Q: What does r²SCAN give for a neutral Zr antisite on the Hf site (Zr_Hf) in HfZrMnFe (F-43m) (periodic cell with 32 atoms) (remark: doubtful: the cell may not be fully relaxed)?
A: The electronic DOS in a window of about ±0.4 eV centered on the Fermi energy is 0.821 states/eV per atom, the spin polarisation near the Fermi level is -18.26 %, the total magnetization of the cell is 15.92 μB and the largest on-site spin moment is 3.230 μB.

Q: What does HSE06 give for Sr₃PbCu₂O₄F₄ (Amm2)?
A: The electronic DOS in a window of about ±0.4 eV centered on the Fermi energy is 0.088 states/eV per atom.

Task: estimate the SOGGA result for Ag₂CuAl₄ (R3m).
Answer: electronic DOS in a window of about ±0.4 eV centered on the Fermi energy 0.341 states/eV per atom

Task: estimate the r²SCAN result for Ca₂PtPd₃Ga₄ (P-4m2).
Answer: electronic DOS in a window of about ±0.4 eV centered on the Fermi energy 0.440 states/eV per atom